Formula & Symmetry & Case & Functional & Remark & Cell volume per atom [Å^3/atom] \\
\hline
monoclinic Zr₂HfK₃Te₆ & Cm, #8 & - & HSE06 & - & 31.2 \\
rhombohedral TiZrHfN₂ & R3m, #160 & - & PET-OMAD-S (machine-learned potential) & - & 12.9 \\
rhombohedral Au₂MgBa & R-3m, #166 & - & BEEF-vdW & - & 28.1 \\
monoclinic MnAgO₂ & C2/m, #12 & -2% (100) biaxial strain & r²SCAN & not the ground state & 12.3 \\